Computed values

gas-phase dissociative electron attachment e⁻ + Ir(MeCp)(C2H4) → Ir(MeCp)⁻ + C2H4 / PBE0-D3(BJ)//ωB97X-D3(BJ) (remark: not checked against measurements) / thermochemical onset at 0 K 2.04 eV